Computed values

According to DFT-PBEsol, Ni substituting for Co in CaF2-type CoSi2 (1 in every 8 substituted) has a near-Fermi-level density of states (DOS, window half-width ≈ 0.4 eV) of 0.321 states/eV per atom. According to DFT (LDA), Bi substituting for Sn (next to 2 C) in SnSi2CGe2 (space group Cm, #8) (25% Bi substitution) has a near-Fermi-level density of states (DOS, window half-width ≈ 0.4 eV) of 0.206 states/eV per atom. At the DFT-PBEsol level, Ti2TaNbRu4 intermetallic (space group P4/mmm, #123) (remark: doubtful) shows a near-Fermi-level density of states (DOS, window half-width ≈ 0.4 eV) of 0.803 states/eV per atom. At the DFT (LDA) level, a neutral vacant Zr site (8-fold site) in Zr4Al3 intermetallic (space group Cmmm, #65) (supercell size: 28 atoms) shows a near-Fermi-level density of states (DOS, window half-width ≈ 0.4 eV) of 0.702 states/eV per atom. At the rev-vdW-DF2 level, As substituting for S (site 2 of 3) in Sn4S3Se4Te (space group P3m1, #156) (11.1% As substitution) shows a near-Fermi-level density of states (DOS, window half-width ≈ 0.4 eV) of 0.319 states/eV per atom. At the BLYP level, Sr3Ca5 intermetallic (space group I4/mmm, #139) shows a near-Fermi-level density of states (DOS, window half-width ≈ 0.4 eV) of 1.289 states/eV per atom. According to DFT-r2SCAN, Bi substituting for W in TaTiW2 (space group P2/m) (6.25% Bi) has a near-Fermi-level density of states (DOS, window half-width ≈ 0.4 eV) of 0.938 states/eV per atom. According to DFT-PBE, a neutral vacant Zr site in ZrAlB4 (zirconium aluminum boride) (space group Pmmm, #47) (supercell size: 24 atoms) has a near-Fermi-level density of states (DOS, window half-width ≈ 0.4 eV) of 0.178 states/eV per atom. According to DFT-PBEsol, a (010)-oriented surface of MnP-type PdGe (8.9 Å thick) has a near-Fermi-level density of states (DOS, window half-width ≈ 0.4 eV) of 0.435 states/eV per atom. According to rSCAN, ZrTiSi2 (space group Pmn21) has a near-Fermi-level density of states (DOS, window half-width ≈ 0.4 eV) of 0.342 states/eV per atom. At the WC level, Co4HfZrGe4 (cobalt hafnium zirconium germanide) (space group Cmmm, #65) shows a near-Fermi-level density of states (DOS, window half-width ≈ 0.4 eV) of 0.721 states/eV per atom. According to DFT-PBE, neutral C in an interstitial position in Au (supercell size: 27 atoms) (remark: doubtful: the k-mesh, or the interpolation on it, may be too coarse) has a near-Fermi-level density of states (DOS, window half-width ≈ 0.4 eV) of 0.344 states/eV per atom. At the DFT-PBEsol level, a neutral Re vacancy in Re2C (space group P63/mmc) (24-atom cell) shows a near-Fermi-level density of states (DOS, window half-width ≈ 0.4 eV) of 0.379 states/eV per atom. At the GFN1-xTB (tight binding) level, N substituting for C (site 2 of 6) in SiC (space group Pm, #6) (1 in every 12 substituted) shows a near-Fermi-level density of states (DOS, window half-width ≈ 0.4 eV) of 0.054 states/eV per atom. At the DFT-PBEsol level, neutral antisite N on the As sublattice in Ga3AlN2As2 (space group Cmm2, #35) (supercell size: 32 atoms) shows a near-Fermi-level density of states (DOS, window half-width ≈ 0.4 eV) of 0.106 states/eV per atom. According to DFT-PBEsol, Hf substituting for Zr in ZrS (zirconium sulfide) (space group Pmmn, #59) (+1% equibiaxial strain parallel to (100), Hf doping level 6.25%) has a near-Fermi-level density of states (DOS, window half-width ≈ 0.4 eV) of 0.616 states/eV per atom. At the DFT-r2SCAN level, Ti substituting for Hf in HfZrC2 (hafnium zirconium carbide) (space group R-3m, #166) (1 in every 7 substituted) shows a near-Fermi-level density of states (DOS, window half-width ≈ 0.4 eV) of 0.140 states/eV per atom. According to DFT (LDA), GaAlNAs (space group P3m1, #156) has a near-Fermi-level density of states (DOS, window half-width ≈ 0.4 eV) of 0.153 states/eV per atom. According to DFT-PBE, In substituting for Si in FeB-type LaSi (space group Pnma) (12.5% In) has a near-Fermi-level density of states (DOS, window half-width ≈ 0.4 eV) of 0.834 states/eV per atom. According to PBE+D3(BJ), a neutral S vacancy (next to 2 Mo and 1 Nb) in NbWMo2S8 (space group Pmm2) (24-atom cell) has a near-Fermi-level density of states (DOS, window half-width ≈ 0.4 eV) of 0.243 states/eV per atom. At the DFT-r2SCAN level, Mo3Co3Sn2Si2 (molybdenum cobalt tin silicide) (space group Pm, #6) shows a near-Fermi-level density of states (DOS, window half-width ≈ 0.4 eV) of 0.860 states/eV per atom. According to DFT-PBEsol, a neutral Ti vacancy (next to 15 Re and 1 Ti) in Re24Ti5 (space group I-43m) (29-atom cell) has a near-Fermi-level density of states (DOS, window half-width ≈ 0.4 eV) of 0.751 states/eV per atom. According to DFT-r2SCAN, a sheet of NbWTe4 (niobium tungsten telluride) (remark: doubtful) has a near-Fermi-level density of states (DOS, window half-width ≈ 0.4 eV) of 0.489 states/eV per atom. According to DFT-PBEsol, a neutral Zr-on-Hf antisite (site 3 of 4) in MgHf2Zr (space group Pmm2) (24-atom cell) has a near-Fermi-level density of states (DOS, window half-width ≈ 0.4 eV) of 1.035 states/eV per atom.